Calculated properties

As in place of one Al atom 5.7 Å below the Al-terminated NiAl(100) surface by BEEF-vdW on rescaled rev-vdW-DF2 geometries (remark: the same calculation in rev-vdW-DF2 missed its lab check on pure metals; the clean slab may be magnetic; run without spin, though it may be magnetic) -> E_subst for As replacing Al, with μ(As) = E(AsH3, gas) − (3/2)E(H2, gas) and μ(Al) = E(solid Al) per atom 1.07 eV